- Mg₃RhCu₂In₃(101̄0) surface in P6̄2m, t_film = 13.1 Å: HSE calculated VBM–CBM gap 0.00 eV
- NbV₂Mo in P4/mmm: HSE12 calculated VBM–CBM gap 0.00 eV
- Pb3Mg2Sn3S8 in Cm: r²SCAN calculated VBM–CBM gap 0.16 eV
- K₂AgAuTe₂(112̄0) surface in P6̄m2, t_film = 4.7 Å: WC calculated VBM–CBM gap 2.01 eV
- FeCuSbAsO6 in R3: HSE (remark: doubtful: the gap is so narrow that the bands may be crossed or inverted) calculated VBM–CBM gap 0.13 eV
- magnesium acetylide(110) surface in P4₂/mnm, t_film = 5.5 Å: HISS calculated VBM–CBM gap 5.12 eV
- Ba₂PbSc₄O₉ in R3̄m: AM05 calculated VBM–CBM gap 2.89 eV
- Cs₂Cd₂SPo₂ in C2/m: HSE calculated VBM–CBM gap 1.71 eV